Computed values

With PET-MAD-S 1.6 (machine-learned potential), we obtain for GeSi2 (space group No. 8) (+1% strain applied along the [100] axis) a strain energy of 0.845 meV per atom and a uniaxial normal stress (compression negative) of 1.322 GPa. With DFT (r2SCAN), we obtain for MgZn3O4 (space group No. 156) ((0001) in-plane biaxial strain of -1%) a strain energy of 1.535 meV per atom and a mean in-plane stress σ∥ (positive = tensile) of -2.171 GPa. Calculations on Ce3ZrO8 (space group No. 15) ((010) in-plane biaxial strain of +3.6%) with PET-OMat-S (machine-learned potential) yield a strain energy of 31.15 meV per atom and a mean in-plane stress σ∥ (positive = tensile) of 9.274 GPa. Calculations on Pb4Te3Se (space group Pm-3m) (-2% uniaxial strain along [110]) with DFT (PBEsol) yield a strain energy of 1.869 meV per atom and a uniaxial normal stress (compression negative) of -0.950 GPa. With PET-OMat-S (machine-learned potential), we obtain for TiO2 (space group No. 62) (+2.25% shear, axes [100] and [001]) a strain energy of 0.598 meV per atom and a shear stress τ of 0.478 GPa. Calculations on Ge2Sb2Se5 (space group Cm) (+1.6% biaxial strain in the (010) plane, other dimensions held) with DFT (r2SCAN) yield a strain energy of 2.623 meV per atom and a mean in-plane stress σ∥ (positive = tensile) of 0.990 GPa. Calculations on AgAu2N (space group No. 123) ((001) in-plane biaxial strain of +1%, no out-of-plane cell relaxation) with HSE06+D3(BJ) (remark: doubtful: it includes the strain energy of another functional's geometry) yield a strain energy of 3.811 meV per atom. Calculations on Pb2SSe (space group No. 123) (+1% strain applied along the [001] axis) with DFT (PBEsol) yield a strain energy of 1.038 meV per atom and a uniaxial normal stress (compression negative) of 1.310 GPa.